First-principles data

| compound | symmetry | case | functional | remark | result |
|---|---|---|---|---|---|
| A-lanthanum(III) oxide | - | H_{i}-Si_{La} complex, charge -2, atom: Si with 3 O at 1.71 to 1.81 Å and 1 La at 3.22 Å, part of the defect | r²SCAN | - | ground-state Bader charge of Si 1.77 e |
| 4H-silicon carbide | - | Mg_{Si}-B_{C} complex, 4H polytype, charge -1, on the C site with 4 Si at 1.89 Å and the Si site with 4 C at 1.89 to 1.90 Å, atom: Si with 3 C at 1.87 to 1.91 Å and 1 B at 1.92 Å, 1.9 Å from the defect | r²SCAN | - | ground-state Bader charge of Si 2.61 e; defect-induced change in the Bader charge on silicon -0.13 e |
| Si(100)-(2×1), with one OH and one H on each dimer, and every OH on the same side of the row | - | surface Si atom (bonded to 3 Si, and to O of the adsorbate; 1.6 Å below the adsorbate-free surface's top heavy atom) beside reacted Ti(OMe)4 (turned into C4H13O5Ti (with OH from the slab, on Si)), coverage 0.85 per nm² | r²SCAN on r²SCAN+rVV10 geometries | the surface is metastable, as it has a lower form; other products may be lower | Bader charge on Si in the ground state 0.64 e; q_Bader(Si) with the core hole (hole charge included) -0.34 e |
| fluorinated anatase TiO2(101) surface holding 5.2 bridging and 5.2 terminal F per nm² | - | Si atom (in H2ISi; bonded to 2 H and I, and to F of the surface) of reacted SiH2I2 (split into FH2ISi (with F from the slab, with no bond to the surface) and I (on Ti)), θ = 0.86 nm⁻² | r²SCAN on r²SCAN+rVV10 geometries | other products may be lower | Bader charge on Si in the ground state 2.70 e; q_Bader(Si) with the core hole (hole charge included) 1.76 e; Bader electrons gained by the adsorbate upon core-hole creation (overestimates the charge transfer) 0.23 |
| amorphous SiO2 film with TiN(001) top and bottom electrodes and 1.7 × 10¹⁴ cm⁻² of extra oxygen | - | Si atom (bonded to 2 O at 1.66 to 1.75 Å, 1 N at 1.90 Å and 1 Ti at 2.57 Å; 3.4 Å from the defect's centre; 2.0 Å into the amorphous SiO2 from the electrode's outer plane) at F on O's site (2.0 Å into the amorphous SiO2 from the electrode's outer plane) in a stack | r²SCAN | one small model of the interface | Bader charge on Si in the ground state 1.92 e; electron accumulation on the atom upon its core ionization, counted over bands within approx. 1 eV of the Fermi level 0.03 |
| clean (0001) surface of β-Si3N4 | - | surface Si atom (bonded to 3 N, and to F of the adsorbate; 0.2 Å below the adsorbate-free surface's top heavy atom; Si-N 1.68 to 1.75 Å, Si-adsorbate F 1.57 Å; one of 3 alike) beside reacted SF6 (split into F2S (on N) and 4 × F (on Si)), θ = 0.67 nm⁻² | r²SCAN on r²SCAN+rVV10 geometries | the surface is metastable, as it has a lower form; other products may be lower | Bader charge on Si in the ground state 3.13 e; q_Bader(Si) with the core hole (hole charge included) 3.16 e; spread of the Si 2p3/2 initial-state shifts across like atoms (highest minus lowest) 0.34 eV |
| bare Mo(110) | - | Si atom (bonded to C and 3 Cl) of intact adsorbed SiMeCl3, coverage 0.89 per nm² | r²SCAN on r²SCAN+rVV10 geometries | at best metastable, as a reacted form is lower | Bader charge on Si in the ground state 2.81 e; q_Bader(Si) with the core hole (hole charge included) 1.82 e; Bader electrons gained by the adsorbate upon core-hole creation (overestimates the charge transfer) 0.82 |
| (100) surface of Si0.5Ge0.5 with each dimer capped by OH at silicon and H at germanium, the groups alternating sides along the row | - | Si atom (in H2ISi; bonded to 2 H and I, and to Ge of the surface) of reacted SiH2I2 (split into H2ISi (on Ge) and I (on Si)), θ = 0.82 nm⁻² | r²SCAN on r²SCAN+rVV10 geometries | one random arrangement of the alloy; other products may be lower | Bader charge on Si in the ground state 1.87 e; q_Bader(Si) with the core hole (hole charge included) 0.80 e; Bader electrons gained by the adsorbate upon core-hole creation (overestimates the charge transfer) 0.69 |
| RhAl (rhodium aluminide) | Pm-3m, no. 221 | Si_{Al} | r²SCAN | - | Bader charge on Si 0.71 e; Si magnetic moment 0 Bohr magnetons; relaxation volume -1.1 Å³; minimum Si-Rh distance 2.53 Å; minimum Si-Al distance 3.00 Å |
| clean C54-TiSi2(001) slab | - | surface Si atom (bonded to 2 Si and 3 Ti, and to O and C of the adsorbate; level with the adsorbate-free surface's top heavy atom; one of 2 alike) beside intact adsorbed Mo(CO)6, θ = 0.64 nm⁻² | r²SCAN on r²SCAN+rVV10 geometries | the thin slab distorts; the surface is metastable, as it has a lower form; at best metastable, as a reacted form is lower | Bader charge on Si in the ground state 0.47 e; q_Bader(Si) with the core hole (hole charge included) -0.11 e; spread of the Si 2p3/2 initial-state shifts across like atoms (highest minus lowest) 0.08 eV |
| ScAl | Pm-3m, no. 221 | Si_{Sc} | r²SCAN | - | Bader charge on Si -2.03 e; Si magnetic moment 0 Bohr magnetons; relaxation volume -3.2 Å³; minimum Si-Al distance 2.64 Å; minimum Si-Sc distance 2.95 Å |
| C-type (bixbyite) In2O3(111) without adsorbates | - | Si atom (in ClH2Si; bonded to 2 H and Cl, and to O of the surface) of reacted SiH2Cl2 (split into ClH2Si (on O) and Cl (on In)), θ = 0.56 nm⁻² | r²SCAN on r²SCAN+rVV10 geometries | other products may be lower | Bader charge on Si in the ground state 2.82 e; q_Bader(Si) with the core hole (hole charge included) 2.25 e; Bader electrons gained by the adsorbate upon core-hole creation (overestimates the charge transfer) 0.33 |
| bare Ir(111) | - | Si atom (in C4H12N2Si; bonded to 2 N, and to 2 Ir of the surface) of reacted SiH2(NMe2)2 (split into C4H12N2Si (on Ir) and 2 × H (on Ir)), coverage 0.98 per nm² | r²SCAN on r²SCAN+rVV10 geometries | other products may be lower | Bader charge on Si in the ground state 2.44 e; q_Bader(Si) with the core hole (hole charge included) 1.45 e; Bader electrons gained by the adsorbate upon core-hole creation (overestimates the charge transfer) 1.71 |
| clean CoSi2(111) surface with Si–Co–Si trilayer termination | - | surface Si atom (bonded to 3 Co and 3 Si, and to O of the adsorbate; 0.1 Å below the adsorbate-free surface's top heavy atom) beside intact adsorbed tBuOH, θ = 0.91 nm⁻² | r²SCAN on r²SCAN+rVV10 geometries | - | Bader charge on Si in the ground state 0.89 e; q_Bader(Si) with the core hole (hole charge included) 0.07 e |
| bare W(110) | - | Si atom (bonded to 4 O, and to W of the surface) of intact adsorbed Si(OEt)4, coverage 0.88 per nm² | r²SCAN on r²SCAN+rVV10 geometries | partly dissociated, with a bond stretched by over 18%; at best metastable, as a reacted form is lower | Bader charge on Si in the ground state 2.20 e; q_Bader(Si) with the core hole (hole charge included) 2.00 e; Bader electrons gained by the adsorbate upon core-hole creation (overestimates the charge transfer) 0.90 |
| h-BN | P63/mmc | Si on B's site next to Si on B's site, at the measured lattice, charge 0, atom: Si with 3 N at 1.74 to 1.75 Å and 1 B at 2.13 Å, part of the defect | r²SCAN | - | ground-state Bader charge of Si 2.17 e |